Simulation summary

r2SCAN+rVV10 run on Cu(111)/wz-ZnO(0001)/Cu(111) heterostructure under short-circuit conditions, 8 cation layers thick, fcc Cu strained to match the film, abrupt interfaces, single domain, layers numbered along the polarization direction (remark: not checked against measurements) finished: out-of-plane polar cation–anion displacement in cation layer 1 = 0.64 Å, out-of-plane polar cation–anion displacement in cation layer 2 = 0.64 Å, out-of-plane polar cation–anion displacement in cation layer 3 = 0.64 Å, out-of-plane polar cation–anion displacement in cation layer 4 = 0.64 Å, out-of-plane polar cation–anion displacement in cation layer 5 = 0.64 Å, out-of-plane polar cation–anion displacement in cation layer 6 = 0.64 Å
r2SCAN+rVV10 run on shorted capacitor of tetragonal (P4mm) PbTiO3 (001) between Ru(0001) electrodes, 11 cation planes thick, ending in TiO2, hcp Ru strained to fit the film, abrupt single-domain model, planes counted from the interface that the polarization points away from (remark: not checked against measurements) finished: out-of-plane polar cation–anion displacement in cation layer 1 = 0.48 Å, out-of-plane polar cation–anion displacement in cation layer 2 = 0.47 Å, out-of-plane polar cation–anion displacement in cation layer 3 = 0.33 Å, out-of-plane polar cation–anion displacement in cation layer 4 = 0.45 Å, out-of-plane polar cation–anion displacement in cation layer 5 = 0.33 Å, out-of-plane polar cation–anion displacement in cation layer 6 = 0.45 Å
r2SCAN+rVV10 run on ferroelectric orthorhombic (Pca2_1) Hf0.5Zr0.5O2(111) sandwiched between short-circuited Ir(111) electrodes, 6 cation planes thick, ordered alloy, fcc Ir strained to fit the film, abrupt single-domain model, polarization counted from cubic fluorite, with 1 O added for each outermost cation at its top interface, polarized away from the top interface, planes counted from the interface that the polarization points away from (remark: not checked against measurements) finished: out-of-plane polar cation–anion displacement in cation layer 1 = 0.11 Å, out-of-plane polar cation–anion displacement in cation layer 2 = 0.11 Å, out-of-plane polar cation–anion displacement in cation layer 3 = 0.12 Å, out-of-plane polar cation–anion displacement in cation layer 4 = 0.12 Å, out-of-plane polar cation–anion displacement in cation layer 5 = 0.12 Å, out-of-plane polar cation–anion displacement in cation layer 6 = 0.17 Å
r2SCAN+rVV10 run on hexagonal wurtzite Al0.67Sc0.33N(0001) slab between the Ti-terminated (111) surfaces of two TiN electrodes shorted together, 8 cation planes thick, ordered alloy with zigzag chains of the rarer cation, rock-salt TiN strained to fit the film, abrupt single-domain model, polarized from bottom to top, with one N vacancy in the layer of cation plane 4 from the bottom, one per 55 Å², neutral cell, planes counted from the interface that the polarization points away from (remark: not checked against measurements; the electrode is strained by up to 5.6%) finished: out-of-plane polar cation–anion displacement in cation layer 1 = 0.58 Å, out-of-plane polar cation–anion displacement in cation layer 2 = 0.47 Å, out-of-plane polar cation–anion displacement in cation layer 3 = 0.46 Å, out-of-plane polar cation–anion displacement in cation layer 4 = 0.53 Å, out-of-plane polar cation–anion displacement in cation layer 5 = 0.57 Å, out-of-plane polar cation–anion displacement in cation layer 6 = 0.57 Å